Computed values

We ran DFT-r2SCAN on a Ga vacancy near the interface of HfO2 on GaN(0001) (3.5 Å into the GaN from interface 1, the Ga face, (0001), of GaN against HfO2, at a site bonded to 4 N) (remark: one site in one model; a lower electronic state wasn't relaxed; the defect moves or rebonds away from this site; includes a wider rearrangement of the stack; a broken-symmetry spin state; the same calculation in HSE06 missed its lab check) and found that its disproportionation energy U_eff for 2 D^q → D^(q+1) + D^(q−1), q = +1 is -0.79 eV.

We ran BEEF-vdW on rescaled rev-vdW-DF2 geometries on near-surface B out-diffusion in Mo(100) (absorbed B (up to 2.15 Å deep) to adsorbed, each in its lowest-energy site, 1.3 atoms/nm²) (remark: not checked against measurements; a host atom moved far off its site; metastable, as a structure with a displaced host atom lies lower; the saddle leads to a state with a displaced host atom) and found that its Ea (overall, without ZPE) is 0.58 eV.

We ran DFT-r2SCAN on the Ga-Mn pair (Ga_Si–Mnᵢ) in Si-I (spin-polarized, total moment 5 μB at charge state +1 and 4 μB at charge state 0) (remark: the carrier changes its orbital on the way; such barriers missed their lab check, and real ones can be far lower) and found that its Marcus electron-capture barrier, q = +1 is 0.23 eV, its classical thermal barrier for hole capture from the 1D configuration-coordinate model, starting charge state 0 is 0.54 eV and its hole capture barrier from Marcus theory (initial charge state 0) is 0.65 eV.

We ran TASK on r2SCAN+rVV10 geometries on 2H-MoTe₂:N (P63/mmc, 6.25% Te-site substitution, [N] = 1.6×10²¹ cm⁻³) (ordered uncharged dopants in a bulk layered crystal, r2SCAN+rVV10-optimized lattice of the undoped material, spin-orbit effects ignored) (remark: not checked against measurements) and found that its doping-induced energy shift of the bottom level of the split CB edge manifold is 0.137 eV, its spectral weight of the lowest sublevel of the split CBM is 59 %, its conduction band edge shift ΔEc on doping (second-lowest split level) is 0.308 eV and its spectral weight of the second-lowest level of the split conduction band edge is 7 %.

When centrosymmetric orthorhombic (Pbcn) HfO₂ with Y dopants on 6.25% and Nb dopants on 6.25% of the metal sites (in-plane lattice fixed to the polar phase's (001) plane at 0% biaxial strain, most stable orientation of this phase, one Hf₂₈Y₂Nb₂O₆₄ special quasirandom structure) is calculated with r2SCAN+rVV10 (remark: not checked against measurements), the energy relative to the polar orthorhombic Pca2_1 film is 79.3 meV per formula unit.

We ran RPBE on rescaled PBEsol geometries on a kink in the step along [011] on the (100) surface of Co (Fm-3m) (unreconstructed, from the vicinal (11 -2 1) surface with kinks 7.3 Å apart and terraces 9.0 Å wide) (remark: the same calculation in r2SCAN+rVV10 missed its lab check) and found that its kink energy is 173 meV, its average distance between independent, thermally generated kinks as estimated at 25 °C is 100 nm, its average distance between independent, thermally generated kinks as estimated at 200 °C is 8.9 nm and its average distance between independent, thermally generated kinks as estimated at 400 °C is 2.7 nm.

We ran binary-encounter-Bethe (BEB) theory on G0W0 levels//ωB97X-D3(BJ) on gaseous CoCp(CO)(PH3) (name: carbonyl(cyclopentadienyl)(phosphine)cobalt) (remark: not checked against measurements) and found that its total electron-impact ionization cross section at 8 eV is 0.303 Å², its total electron-impact ionization cross section at 10 eV is 1.08 Å², its total electron-impact ionization cross section at 12 eV is 2.14 Å², its total electron-impact ionization cross section at 15 eV is 4.29 Å², its total electron-impact ionization cross section at 20 eV is 9.10 Å² and its total electron-impact ionization cross section at 30 eV is 16.4 Å².

When Mg_3 cluster adsorbed on Cu(100) (most stable configuration found, no reaction with the surface) is calculated with RPBE (remark: the same calculation in r2SCAN+rVV10 missed its lab check; a much lower form may have been missed; the program warned about an electronic state), the energy gain per atom on clustering of isolated adatoms (positive if clustering is favourable) is 0.09 eV, the E_detach (one atom to an isolated adatom) is 0.12 eV, the energy per atom above the bulk-metal reference is -0.09 eV and the energy released per atom on forming the adsorbed cluster from free gas-phase atoms (positive if exothermic) is 1.43 eV.

When an added Si atom (bonded to 3 O at 1.64 to 1.73 Å and 1 W at 2.68 Å; 2.0 Å into the monoclinic HfO2(010) from the electrode's outer plane) at Si on Hf's site (2.0 Å into the monoclinic HfO2(010) from the electrode's outer plane) in a stack of monoclinic HfO2(010) between W(110) electrodes with 5.6 more O per nm² is calculated with r2SCAN ΔSCF (remark: atoms' shifts narrowly missed their lab check; one small model of the interface; includes a wider rearrangement of the stack; the oxide's binding energies are probably too high), the Si 2p CEBE (zero at EF, scale calibrated to one measured line) is 101.53 eV.

We ran LAK on r2SCAN geometries on an In atom (bonded to 5 O; to 6 O without the defect; 2.48 Å from the defect) at an O vacancy (charge +2; the missing O was bonded to 3 In; nearest metals In at 2.3 Å, In at 2.4 Å, In at 2.5 Å, Zn at 3.2 Å and In at 3.4 Å) in amorphous In-Ga-Zn oxide (In:Ga:Zn = 2:1:2) (remark: such values missed their lab check, which had only other elements; a learned potential made the glass; includes a lasting rearrangement of the glass; the sign means little, as η is near 1) and found that its ¹¹⁵In quadrupolar coupling constant C_Q is 183 MHz.

When a single Ni adatom on Pt(111) under 1.5% of biaxial compression is calculated with transition-state theory on r2SCAN+rVV10 (remark: not checked against measurements), the single-path hopping rate in the most favourable direction at 25 °C is 2.3e+08 s⁻¹, the single-path hopping rate in the most favourable direction at 100 °C is 1.6e+09 s⁻¹, the single-path hopping rate in the most favourable direction at 250 °C is 1.4e+10 s⁻¹ and the single-path hopping rate in the most favourable direction at 400 °C is 4.6e+10 s⁻¹.

When the band of the antisymmetric N-H stretch of NH2 bonded to Si (the lower in wavenumber of 2 such; one mode per cell) at the reacting site after the step N-H* + SiMe3(NMe2) → N-SiMe3* + HNMe2 on amorphous Si₃N₄ with 4.3 NH₂/nm² and 4.3 NH/nm² (1.2 nm² surface cell) is calculated with rev-vdW-DF2 (remark: one small patch, and a learned potential made the glass; the product may have lower forms), the ⟨d⟩ of the stretching bonds is 1.025 Å.

We ran DFT-r2SCAN on an O atom (bonded to 2 Ga and 1 Zn at 1.80 to 2.02 Å) in amorphous Ga-Zn-O with Ga:Zn = 1:1 (quenched structure 6, no defects) (remark: such values missed their lab check; a learned potential made the glass; the sign means little, as η is near 1) and found that its ¹⁷O NMR quadrupolar coupling parameter C_Q is 4.38 MHz and its electric field gradient asymmetry parameter is 0.93.

We ran ωB97M-V/SMD//B3LYP-D4 on Int-1 on the aqueous F⁻ pathway breaking the Ge-Si bond of the cluster GeH₂(SiH₃)-SiH₃ (model of SiGe) (6 further explicit waters, etchant at 1 mol/L, direct path with no adduct; at this point: with the bond broken and a new group on the center) and found that its Ge–Si(leaving group) Wiberg bond index is 0.07, its q_IAO(central Ge) is 0.64 e, its IAO atomic charge on the departing Si atom is -0.23 e and its Ge-F Wiberg bond order (new bond) is 0.50.

We ran RPBE at r2SCAN's lattice on the Si-Si pair (SiGa–SiGa) in zinc-blende GaP (F-43m) (charge +1, C2v symmetry, local vibrational mode: the highest of 6, shared by the defect's Si and Si) and found that its harmonic vibrational frequency (64-site supercell, single k-point) is 444 cm⁻¹.

When an N atom (in C6H16N2Zr; bonded to 2 C and Zr; accepting an H bond from O; one of 2 alike) of the adsorbed product of the step O-H* + O-Zr(NEtMe)3* → (O)2Zr(NEtMe)2* + HNEtMe (earlier: Zr(NEtMe)4 binds at O-H and loses NEtMe as HNEtMe) on hydroxylated hexagonal La₂O₃(0001) (10.0 OH/nm²) (surface coverage 0.83 nm⁻²) is calculated with HSE06 ΔSCF on r2SCAN+rVV10 geometries (remark: its lab check passed, but had no case like this; one of several forms of this termination; the surface is metastable, as it has a lower form; the product may have lower forms; a little less sure, as it converged slowly), the BE(N 1s) relative to E_vac of the surface prior to adsorption (single-line experimental calibration) is 400.82 eV.